Computed values

Task: estimate the DFT-PBEsol result for rhombohedral KTlPb2Cl6 in R3.
Answer: lowest zone-center optical phonon frequency (negative if imaginary) 38.98 cm⁻¹

Q: What does HISS give for Zr6ScGa2N3 in C2/m?
A: The electronic DOS in a window of about ±0.4 eV centered on the Fermi energy is 0.504 states/eV per atom.

Q: What does DFT (r2SCAN) give for orthorhombic MgSc3O in Pmmm?
A: The electronic DOS in a window of about ±0.2 eV centered on the Fermi energy is 0.664 states/eV per atom, the free-carrier plasma energy averaged over all directions is 3.144 eV and the orientationally averaged ρλ figure of merit is 17.51 10⁻¹⁶ Ω m².

Task: estimate the hybrid DFT (HSE06) result for trigonal Li3ScAs2 in P-3m1 (on the lattice of Li3GdAs2) (remark: without LO-TO splitting).
Answer: highest optical phonon frequency at Γ 425 cm⁻¹

Q: What does PET-OMat-S (machine-learned potential) give for K3Sc3Se2STe3 in Cm (+0.8% uniaxial strain along [100])?
A: The E(ε) − E(0) is 0.311 meV per atom and the uniaxial stress (tension positive) is 0.434 GPa.

Q: What does hybrid DFT (HSE06) give for monoclinic Ca2HfZrSbP3 in Pm (at 1 GPa)?
A: The electronic DOS in a window of about ±0.2 eV centered on the Fermi energy is 0.107 states/eV per atom.

Task: estimate the rev-vdW-DF2 result for 1T-HfSe2 in P-3m1 (-2.4% uniaxial strain along [11-20], other dimensions held).
Answer: lowest zone-center optical phonon frequency (negative if imaginary) 92.63 cm⁻¹

Task: estimate the vdW-DF2 result for hexagonal AuSb in P6_3/mmc.
Answer: atomic volume 27.5 Å^3/atom

Task: estimate the PET-MAD-S 1.6 (machine-learned potential) result for tetragonal LaZr2Ir2 in I4/mmm.
Answer: Hill-averaged shear modulus GH 18.94 GPa, modulus of elasticity (Hill average) 53.84 GPa, second-order elastic constant C11 168.0 GPa, second-order elastic constant C12 94.37 GPa, second-order elastic constant C13 85.92 GPa and second-order elastic constant C33 163.2 GPa

Q: What does DFT (r2SCAN) give for tetragonal SrAgCuSi2 in I-4m2?
A: The atomic volume is 18.8 Å^3/atom.

Task: estimate the mBEEF result for rhombohedral CaAg4Sb2 in R-3m.
Answer: electronic DOS in a window of about ±0.2 eV centered on the Fermi energy 0.111 states/eV per atom

Task: estimate the DD-r²SCANH result for CaNbSbO6 in Cm.
Answer: calculated Eg (direct) 5.848 eV